Calculated properties

When the CaAu₅/Si (110) interface is calculated with r2SCAN with HSE06 band edges (remark: this method failed its lab check), the electron injection barrier is 0.67 eV and the hole injection barrier is 0.45 eV.

We ran r2SCAN+rVV10 with HSE06 band edges on Cmcm ScSi(010) on F-43m BeTe(110) (remark: this method failed a lab check: a barrier's change between two metals on one substrate) and found that its electron injection barrier is 1.26 eV and its hole injection barrier is 1.12 eV.

When the a-Ti₀.₆Si₀.₄O₂/4H-SiC interface is calculated with r2SCAN with hybrid band edges (remark: a learned potential made the glass; this method failed a lab check: barrier for electrons), the electron injection barrier is 0.337 eV.

When the Nb₃In/H-terminated diamond (111) interface is calculated with r2SCAN with HSE06 band edges (remark: this method failed its lab check), the electron injection barrier is 4.71 eV and the hole injection barrier is 0.58 eV.

When Fd-3m PrPt2(100) on Pa-3 FeS2(100) is calculated with r2SCAN+rVV10 with HSE06 band edges (remark: this method failed a lab check: a barrier's change between two metals on one substrate; 4f levels left out), the electron injection barrier is 0.50 eV and the hole injection barrier is 1.73 eV.

We ran r2SCAN+rVV10 with HSE06 band edges on TiN (001)/MgSiN₂ (010) and found that its electron injection barrier is 2.74 eV.

We ran r2SCAN+rVV10 with HSE06 band edges on ZnPtF₆ (011̄2) contacted by Co₂Si (001) (remark: this method failed a lab check: a barrier's change between two metals on one substrate) and found that its electron injection barrier is 1.23 eV and its hole injection barrier is 3.03 eV.

We ran r2SCAN+rVV10 with HSE06 band edges on Ir(111) on GeO2(101) (rutile structure) and found that its electron injection barrier is 0.97 eV.

When GaPO₄ (101̄0) contacted by Hf₃AlN (001) is calculated with r2SCAN+rVV10 with HSE06 band edges (remark: this method failed a lab check: a barrier's change between two metals on one substrate), the electron injection barrier is 0.53 eV and the hole injection barrier is 6.19 eV.

We ran r2SCAN+rVV10 with HSE06 band edges on Fm-3m Pt(100) on F-43m NbFeSb(100) (remark: this method failed a lab check: a barrier's change between two metals on one substrate) and found that its electron injection barrier is 0.50 eV and its hole injection barrier is 0.76 eV.

When the VGe₂/F-terminated diamond (100) interface is calculated with r2SCAN with HSE06 band edges (remark: this method failed its lab check), the electron injection barrier is 1.40 eV and the hole injection barrier is 3.89 eV.

When Ru in place of Ni at the interface of NiSi(010) on Si(001) (1.69×10¹⁴ per cm²) is calculated with r2SCAN (remark: an idealized interface; this method failed its lab check), the barrier height for electrons (Φ_B,n) is 0.59 eV and the SBH for holes is 0.19 eV.

We ran HSE06 on In-doped ZrSi(001)/Si(111) interface (In on Si site) (1.95·10¹⁴ at./cm²) (remark: an idealized interface; the same calculation in r2SCAN failed its lab check) and found that its barrier height for electrons (Φ_B,n) is 0.68 eV and its SBH for holes is 0.47 eV.

When N-doped TiSi(101)/Si(001) interface (N on Si site) (1.69·10¹⁴ at./cm²) is calculated with r2SCAN (remark: another sort of site lies lower; a lone dopant may differ; an idealized interface; this method failed its lab check), the barrier height for electrons (Φ_B,n) is 0.51 eV and the SBH for holes is 0.27 eV.

We ran r2SCAN+rVV10 with HSE06 band edges on Sb (0001)/MgWO₄ (010) and found that its electron injection barrier is 1.29 eV.

We ran r2SCAN+rVV10 with HSE06 band edges on Ag₂SeO₄ (111) contacted by NbAs (103) (remark: this method failed a lab check: a barrier's change between two metals on one substrate) and found that its electron injection barrier is 0.12 eV and its hole injection barrier is 1.91 eV.

We ran r2SCAN+rVV10 with HSE06 band edges on Si (111) contacted by NdSb (100) (remark: this method failed a lab check: a barrier's change between two metals on one substrate; 4f levels left out) and found that its electron injection barrier is 0.27 eV and its hole injection barrier is 0.85 eV.

We ran r2SCAN with HSE06 band edges on the ZrRh₃/InGaP₂ (001) interface (remark: this method failed its lab check) and found that its electron injection barrier is 0.75 eV and its hole injection barrier is 0.99 eV.

When InGaAs₂ (100) [zincblende (110)] contacted by TaO₂ (110) is calculated with r2SCAN+rVV10 with HSE06 band edges (remark: this method failed a lab check: a barrier's change between two metals on one substrate), the electron injection barrier is -0.06 eV and the hole injection barrier is 0.62 eV.

We ran r2SCAN+rVV10 with HSE06 band edges on HgCdTe₂ (001) [zincblende (100)] contacted by NbAs (101) (remark: this method failed a lab check: a barrier's change between two metals on one substrate) and found that its electron injection barrier is -0.02 eV and its hole injection barrier is 0.45 eV.

When the LaPt₂/CdTe (110) interface is calculated with r2SCAN with HSE06 band edges (remark: this method failed its lab check), the electron injection barrier is 0.14 eV and the hole injection barrier is 1.10 eV.

When P-3m1 NiTe2(0001) on P63/mmc WSe2(0001) is calculated with r2SCAN+rVV10 with HSE06 band edges (remark: this method failed a lab check: a barrier's change between two metals on one substrate), the electron injection barrier is 0.88 eV and the hole injection barrier is 0.53 eV.

We ran r2SCAN with HSE06 band edges on the Pd/3C-SiC (110) interface (remark: this method failed its lab check) and found that its electron injection barrier is 0.71 eV and its hole injection barrier is 1.51 eV. Experimentally, Pd on SiC (3C) has a Schottky barrier for electrons of 0.95 eV (film, (100) face, grown on Si, XPS).

We ran r2SCAN with HSE06 band edges on the GdSi/diamond (100) interface (remark: this method failed its lab check; 4f levels left out) and found that its electron injection barrier is 4.33 eV and its hole injection barrier is 0.96 eV.

When the Al/AlGaAs₂ (110) interface is calculated with r2SCAN with HSE06 band edges (remark: this method failed a lab check: a barrier's change between two contacts on one III–V crystal; this method failed a lab check: a barrier's change between two nitrides or other such compounds on Si or Ge), the electron injection barrier is 0.88 eV and the hole injection barrier is 0.86 eV.

When Hf2Ni on 3C-SiC(110) is calculated with r2SCAN with HSE06 band edges (remark: this method failed its lab check), the electron injection barrier is 0.47 eV and the hole injection barrier is 1.75 eV.

We ran r2SCAN with HSE06 band edges on the Mg₂Cu/diamond (100) interface (remark: this method failed its lab check) and found that its electron injection barrier is 4.51 eV and its hole injection barrier is 0.78 eV.

When the Ti₃Pt₅/Ge (100) interface is calculated with r2SCAN with HSE06 band edges (remark: this method failed its lab check), the electron injection barrier is 0.44 eV and the hole injection barrier is 0.22 eV.

When the ScH₂/AlGaN₂ (101̄0) interface is calculated with r2SCAN with HSE06 band edges (remark: this method failed its lab check), the electron injection barrier is 1.92 eV and the hole injection barrier is 2.26 eV.

We ran r2SCAN with HSE06 band edges on the ZrSi₂/Si (100) interface, with In segregated at the interface (remark: this method failed its lab check) and found that its electron injection barrier is 0.45 eV and its hole injection barrier is 0.67 eV.

We ran r2SCAN with hybrid band edges on the a-SrO/Ga₂AsSb interface (remark: a learned potential made the glass; this method failed its lab check) and found that its electron injection barrier is 1.545 eV and its hole injection barrier is 2.175 eV.

When the Y₃Si₅/Si (111) interface, with Cl segregated at the interface is calculated with r2SCAN with HSE06 band edges (remark: this method failed its lab check), the electron injection barrier is 0.45 eV and the hole injection barrier is 0.67 eV.